First-principles data

HgCdS2 (space group P63mc) / PBEsol / enthalpy of formation: -0.39 eV per atom